Calculated properties

MoWB8 in C2/m, +1.2% uniaxial strain along [001] by PET-MAD-S 1.6 (machine-learned potential) -> energy relative to the unstrained cell 2.818 meV/atom, uniaxial stress, positive in tension 8.735 GPa
Ag₃CuIn₈ in No. 21, -1.6% strain applied along the [100] axis by PBE (remark: doubtful) -> energy relative to the unstrained cell 0.649 meV/atom
GaS in R-3m, -2.4% biaxial strain in the (0001) plane by SevenNet-0+D3(BJ) (machine-learned potential) -> energy relative to the unstrained cell 10.71 meV/atom, mean in-plane stress, positive in tension -3.508 GPa
PbO in No. 31, +1.5% (010) biaxial strain, out-of-plane dimension fixed by rev-vdW-DF2 -> energy relative to the unstrained cell 1.490 meV/atom, mean in-plane stress, positive in tension 1.113 GPa
ordered Mg₀.₂₅Zn₀.₇₅O in No. 25, +1.5% (001) biaxial strain, out-of-plane dimension fixed by BLYP+D3 -> energy relative to the unstrained cell 4.209 meV/atom, mean in-plane stress, positive in tension 3.463 GPa
tetragonal BaTiO3 in P4mm, +1.8% shear strain between [110] and [001] by PET-OMat-S (machine-learned potential) (remark: doubtful: the cells may differ in a second way, such as a distortion that only some of them made, so their differences needn't come from the stated change) -> energy relative to the unstrained cell -0.847 meV/atom, shear stress 0.961 GPa
MgZnO2 in R-3m, +2% biaxial strain in the (0001) plane by rigid-ion Morse (force field) -> energy relative to the unstrained cell 8.111 meV/atom, mean in-plane stress, positive in tension 6.774 GPa
InAlO3 in Cm, -1% biaxial strain in the (001) plane by MACE-MPA-0 (machine-learned potential) -> energy relative to the unstrained cell 0.912 meV/atom, mean in-plane stress, positive in tension -1.016 GPa
BAs in No. 194, +3% (0001) biaxial strain, out-of-plane dimension fixed by r²SCAN+rVV10 -> energy relative to the unstrained cell 43.41 meV/atom, mean in-plane stress, positive in tension 11.70 GPa
La₂YLuO₆ in No. 156, (0001)-plane biaxial strain: -1.5% by PBE -> energy relative to the unstrained cell 5.645 meV/atom, mean in-plane stress, positive in tension -4.049 GPa
ordered Si₀.₅Ge₀.₅ in No. 194, -1.2% strain applied along the [11-20] axis by PET-OMat-S (machine-learned potential) -> energy relative to the unstrained cell 1.398 meV/atom, uniaxial stress, positive in tension -1.667 GPa
GaAl₂N₃ in No. 156, +2% (11-20) biaxial strain, out-of-plane dimension fixed by PBEsol -> energy relative to the unstrained cell 12.43 meV/atom, mean in-plane stress, positive in tension 9.047 GPa